formula & space group & system & theory & remark & result \\
\hline
ZrSi$_2$ (zirconium disilicide) & Cmcm, No. 63 & 0.2 atomic percent excess silicon & RPBE + dilute-defect thermodynamics & the same calculation in r2SCAN missed its lab check on diffusion in compounds & effective activation energy at 300 °C of diffusion by the Si vacancy, formation plus migration (along b) 3.03 eV; effective activation energy at 300 °C of diffusion by the Si interstitial, formation plus migration (along b) 3.49 eV \\
CaSi & Cmcm & 0.2 at.% excess Ca & PBEsol + dilute-defect thermodynamics & the same calculation in r2SCAN missed its lab check on diffusion in compounds; a lower path may exist & effective activation energy at 300 °C of diffusion by the Si vacancy, formation plus migration (along a) 3.78 eV; effective activation energy at 300 °C of diffusion by the Ca antisite-vacancy pair, formation plus migration (along a) 2.85 eV; effective activation energy at 300 °C of diffusion by the Si antisite-vacancy pair, formation plus migration (along a) 8.15 eV; effective activation energy at 300 °C of diffusion by the divacancy, formation plus migration (along a) 4.51 eV; effective activation energy at 300 °C of diffusion by the Si interstitial, formation plus migration (along a) 4.07 eV \\
LuSi (lutetium monosilicide) & Cmcm, No. 63 & 0.2 atomic percent excess silicon & RPBE + dilute-defect thermodynamics & the same calculation in r2SCAN missed its lab check on diffusion in compounds; a lower path may exist & effective activation energy at 300 °C of diffusion by the Si vacancy, formation plus migration (along a) 6.89 eV; effective activation energy at 300 °C of diffusion by the Si antisite-vacancy pair, formation plus migration (along a) 1.97 eV; effective activation energy at 300 °C of diffusion by the divacancy, formation plus migration (along a) 4.75 eV \\
W$_5$Si$_3$ (pentatungsten trisilicide) & I4/mcm, No. 140 & 0.2 atomic percent excess tungsten & RPBE + dilute-defect thermodynamics & the same calculation in r2SCAN missed its lab check on diffusion in compounds & effective activation energy at 300 °C of diffusion by the Si vacancy, formation plus migration (along c) 1.40 eV; effective activation energy at 300 °C of diffusion by the W vacancy, formation plus migration (along c) 3.21 eV; effective activation energy at 300 °C of diffusion by the Si interstitial, formation plus migration (along c) 5.40 eV \\